Simulation summary

Compound	Symmetry	Case	Functional	Remark	Result
SnPt2S2Se4	Cm	-	r2SCAN+D3(BJ)	without LO-TO splitting	highest zone-center phonon 307 cm⁻¹
SrLa2TiO6	C2/m	-	HSE06+BSE	doubtful	binding energy of the lowest direct exciton 0.761 eV; energy of the lowest bright exciton 4.382 eV; refractive index at 589 nm with excitons 2.234
BeCd3O4	I-42m	-	r2SCAN	-	hole mass (harmonic mean over directions) 1.533 m_e
Rb2Li3I5	C2/m	-	PET-MAD-S 1.6 (machine-learned potential)	-	bulk modulus 13 GPa
MgZn3Se4	P-43m	-	LDA	-	lowest optical phonon at the zone centre (negative if imaginary) 59.73 cm⁻¹
Be3Hg2SSe4	R3m	-	HSE06	-	electron effective mass 0.15 electron masses
TaWMo2C4	P3m1	-	PBEsol	-	density of states within about 0.2 eV of the Fermi level 0.336 states/eV per atom; shear modulus (Hill average) 226.6 GPa; Young's modulus (Hill average) 562.9 GPa; elastic constant C11 613.7 GPa; elastic constant C12 248.8 GPa; elastic constant C13 170.9 GPa
rhombohedral potassium niobium oxide	R3m	-	SCAN	-	electron effective mass 0.94 electron masses
BaCuAlSi2	I-4m2	-	r2SCAN	-	formation energy -0.32 eV per atom
double perovskite strontium aluminum tantalate	-	-	r2SCAN+rVV10	-	formation energy -3.44 eV per atom
MgCdVO4	Cm	-	PBEsol	-	lowest optical phonon at the zone centre (negative if imaginary) 75.30 cm⁻¹
Hf3MoIr2	Cmmm	-	r2SCAN	-	volume 17.5 Å³ per atom
BaIr2Ru	R3m	at the lattice parameters of BaIr2Ni	r2SCAN	-	calculated band gap 0.00 eV
InBiO2	P63/mmc	-	HSE06	-	density of states within about 0.2 eV of the Fermi level 0.129 states/eV per atom
SrIr2O6	P-31m	+1.8% [11-20]/[1-100] shear strain	SevenNet-0 (machine-learned potential)	-	energy relative to the unstrained cell 0.321 meV/atom; shear stress 0.393 GPa
CaLa2SiN	P4/mmm	-	rev-vdW-DF2	-	density of states within about 0.2 eV of the Fermi level 0.418 states/eV per atom